Computed values

| Compound | Space group | Case | Theory | Result | measured |
|---|---|---|---|---|---|
| Sn4Si12C4Ge11P | Cm | - | r²SCAN | lattice parameter a 22.57 angstrom; unit cell dimension b 7.640 angstrom; c-axis lattice parameter 7.728 angstrom | - |
| wolframite-type MgWO4 | - | Sc_W center, 1/4 substitution | r²SCAN | lattice parameter a 4.649 angstrom; unit cell dimension b 5.751 angstrom; c-axis lattice parameter 5.062 angstrom; mean dopant–neighbour distance over the 6 closest atoms 2.096 angstrom; relative change in mean atomic volume 3.077 % | - |
| Ta2NbMoB4 | Amm2 | - | r²SCAN | lattice parameter a 6.283 angstrom; unit cell dimension b 3.254 angstrom; c-axis lattice parameter 8.629 angstrom | - |
| Sc4Pd2AuGa | R-3m | - | r²SCAN | lattice parameter a 4.704 angstrom; c-axis lattice parameter 23.21 angstrom; ρ_calc 7.385 g/cm^3; ⟨dNN⟩ 2.833 angstrom; shortest nearest-neighbor distance 2.783 angstrom | - |
| cristobalite-type GeO2 | P41212 | Te_Ge center, 1/8 substitution | r²SCAN | lattice parameter a 5.030 angstrom; c-axis lattice parameter 7.405 angstrom; mean dopant–neighbour distance over the 4 closest atoms 1.963 angstrom; relative change in mean atomic volume 5.222 % | - |
| stannite Cu2CdGeSe4 | I-42m | Na_Cd center, 1/4 substitution | r²SCAN | lattice parameter a 5.804 angstrom; c-axis lattice parameter 11.01 angstrom; mean dopant–neighbour distance over the 4 closest atoms 2.715 angstrom; relative change in mean atomic volume 0.360 % | - |
| Hf3Ge2 | P4/mbm | Co substituting for Hf (4-fold site), 1 in 18 | r²SCAN | lattice parameter a 7.052 angstrom; c-axis lattice parameter 3.719 angstrom; mean dopant–neighbour distance over the 4 closest atoms 2.755 angstrom; relative change in mean atomic volume -1.377 % | - |
| Zr3GeO8 | I-42m | Sn substituting for Zr (8-fold site), 1 in 12 | r²SCAN | lattice parameter a 5.013 angstrom; c-axis lattice parameter 10.48 angstrom; mean dopant–neighbour distance over the 8 closest atoms 2.196 angstrom; relative change in mean atomic volume -0.175 % | - |
| Ta3Nb2 | I4/mmm | Sc_Ta center (next to 4 Nb and 4 Ta), 1/15 substitution | r²SCAN | lattice parameter a 3.318 angstrom; c-axis lattice parameter 16.52 angstrom; mean dopant–neighbour distance over the 8 closest atoms 2.935 angstrom; relative change in mean atomic volume 0.845 % | - |
| CdSnS2 | P4/mmm | In substituting for Sn, 1 in 8 | r2SCAN+rVV10 | lattice parameter a 3.955 angstrom; c-axis lattice parameter 5.577 angstrom; mean dopant–neighbour distance over the 6 closest atoms 2.740 angstrom; relative change in mean atomic volume -0.551 % | - |
| ZrNiCuSi2 | I-4m2 | Y substituting for Zr, 1 in 5 | r²SCAN | lattice parameter a 3.776 angstrom; c-axis lattice parameter 9.889 angstrom; mean dopant–neighbour distance over the 16 closest atoms 3.024 angstrom; relative change in mean atomic volume 1.718 % | - |
| Ta2MoMn | P4/mmm | Nb_Ta center, 1/16 substitution | r²SCAN | lattice parameter a 3.137 angstrom; c-axis lattice parameter 6.281 angstrom; mean dopant–neighbour distance over the 14 closest atoms 2.901 angstrom; relative change in mean atomic volume 0.026 % | - |
| TiCo5Al4 | P4/mmm | - | GGA-PBEsol | lattice parameter a 2.870 angstrom; c-axis lattice parameter 14.04 angstrom; ρ_calc 6.470 g/cm^3; ⟨dNN⟩ 2.459 angstrom; shortest nearest-neighbor distance 2.451 angstrom | - |
| 1T-PdSe2 | P-3m1 | - | r2SCAN+D3(BJ) | lattice parameter a 3.747 angstrom; c-axis lattice parameter 4.881 angstrom; ρ_calc 7.397 g/cm^3; ⟨dNN⟩ 2.521 angstrom; average layer spacing d_avg 4.881 angstrom | PdSe2 (distorted pyrite-type orthorhombic, Pbca): density 6.77 g/cm³ |
| In3NP2 | Cm | - | r²SCAN | lattice parameter a 17.01 angstrom; unit cell dimension b 3.956 angstrom; c-axis lattice parameter 8.009 angstrom | - |
| ThHg3 | P63/mmc | In substituting for Hg, 1 in 18 | r²SCAN | lattice parameter a 6.802 angstrom; c-axis lattice parameter 4.981 angstrom; mean dopant–neighbour distance over the 12 closest atoms 3.285 angstrom; relative change in mean atomic volume 0.257 % | - |
| Co2Al5 | P63/mmc | Pt_Co center (12-fold site), 1/8 substitution | r²SCAN | lattice parameter a 7.665 angstrom; c-axis lattice parameter 7.578 angstrom; mean dopant–neighbour distance over the 12 closest atoms 2.687 angstrom; relative change in mean atomic volume 2.106 % | - |
| TiSn2S6 | R-3 | - | HSE06+D3 | lattice parameter a 6.215 angstrom; c-axis lattice parameter 18.04 angstrom; ρ_calc 3.943 g/cm^3; ⟨dNN⟩ 2.475 angstrom; average layer spacing d_avg 6.014 angstrom | - |
| Cr2TiNbN4 | P1 | S_N center (site 5 of 8), 1/16 substitution | GGA-PBEsol | lattice parameter a 2.994 angstrom; unit cell dimension b 5.146 angstrom; c-axis lattice parameter 9.969 angstrom; mean dopant–neighbour distance over the 6 closest atoms 2.381 angstrom; relative change in mean atomic volume 2.782 % | - |
| InGa3P2Sb2 | C2 | Sn_In center, 1/4 substitution | r²SCAN | lattice parameter a 13.03 angstrom; unit cell dimension b 5.925 angstrom; c-axis lattice parameter 5.944 angstrom; mean dopant–neighbour distance over the 4 closest atoms 2.719 angstrom; relative change in mean atomic volume 0.971 % | - |
| NbMoAlC | P63mc | Ti_Mo center, 1/8 substitution | r²SCAN | lattice parameter a 3.071 angstrom; c-axis lattice parameter 13.62 angstrom; mean dopant–neighbour distance over the 3 closest atoms 2.099 angstrom; relative change in mean atomic volume 0.148 % | - |
| Hf3AlN | Cmcm | Se substituting for N, 1 in 6 | r²SCAN | lattice parameter a 3.382 angstrom; unit cell dimension b 11.40 angstrom; c-axis lattice parameter 8.963 angstrom; mean dopant–neighbour distance over the 6 closest atoms 2.503 angstrom; relative change in mean atomic volume 3.950 % | - |
| Hg2Zn2SeTe3 | Pm | I_Se center (site 1 of 2), 1/4 substitution | r²SCAN | lattice parameter a 7.704 angstrom; unit cell dimension b 4.456 angstrom; c-axis lattice parameter 14.84 angstrom; mean dopant–neighbour distance over the 4 closest atoms 3.147 angstrom; relative change in mean atomic volume 3.610 % | - |
| GaB4P4Sb | I-4 | C_P center, 1/16 substitution | r²SCAN | lattice parameter a 7.600 angstrom; c-axis lattice parameter 4.826 angstrom; mean dopant–neighbour distance over the 3 closest atoms 1.684 angstrom; relative change in mean atomic volume -2.362 % | - |
| Mg2PdNi | P4/mmm | Co_Ni center, Co doping level: 12.5% | GGA-PBEsol | lattice parameter a 4.188 angstrom; c-axis lattice parameter 3.330 angstrom; mean dopant–neighbour distance over the 12 closest atoms 2.765 angstrom; relative change in mean atomic volume -0.116 % | - |
| PdAuBi4 | P21/c | - | r²SCAN | lattice parameter a 6.875 angstrom; unit cell dimension b 6.869 angstrom; c-axis lattice parameter 6.874 angstrom; ρ_calc 11.66 g/cm^3; ⟨dNN⟩ 2.802 angstrom; angle between the a and c axes of the conventional cell 90.06 degrees | - |
| P2WO8 | C2/m | Si substituting for P (site 2 of 2), 1 in 8 | r2SCAN+rVV10 | lattice parameter a 15.26 angstrom; unit cell dimension b 5.163 angstrom; c-axis lattice parameter 6.973 angstrom; mean dopant–neighbour distance over the 4 closest atoms 1.614 angstrom; relative change in mean atomic volume 0.669 % | - |
| LaIrAl3 | I4mm | - | GGA-PBEsol | lattice parameter a 4.278 angstrom; c-axis lattice parameter 10.82 angstrom | - |
| AgBiTe2 | R-3m | P substituting for Te, 1 in 14 | r²SCAN | lattice parameter a 4.369 angstrom; c-axis lattice parameter 21.05 angstrom; mean dopant–neighbour distance over the 6 closest atoms 2.778 angstrom; relative change in mean atomic volume -2.080 % | - |
| RhTeBr | P3m1 | - | r2SCAN+rVV10 | lattice parameter a 3.736 angstrom; c-axis lattice parameter 6.253 angstrom | - |
| Sr2Ni2As2N | C2/m | - | r²SCAN | lattice parameter a 11.60 angstrom; unit cell dimension b 3.970 angstrom; c-axis lattice parameter 7.050 angstrom | - |
| ZnCdTe2 | P3m1 | In_Cd center (site 2 of 3), In doping level: 11.1% | r²SCAN | lattice parameter a 4.457 angstrom; c-axis lattice parameter 22.42 angstrom; mean dopant–neighbour distance over the 4 closest atoms 2.923 angstrom; relative change in mean atomic volume 0.898 % | - |